First-principles data

monoclinic SnMgAg2SeS3 (No. 8) by a search for surface states (r2SCAN+rVV10) (remark: a learned potential puts a cut that couldn't be used 0.16 J/m² lower) => theoretical extent of unoccupied surface states into the band gap 0.00 eV, theoretical extent of occupied surface states into the band gap 0.10 eV, theoretical total in-gap energy width of surface states 0.10 eV
tetragonal Al2SbP (No. 122), interstitial Ni (Ni(i)) by the study of a defect (r2SCAN, against HSE06's band edges) => ΔHf of the defect at EF = E_VBM + Eg/2 in its most favorable growth limit 1.77 eV, interstitial formation energy at mid-gap (elemental reference) 0.96 eV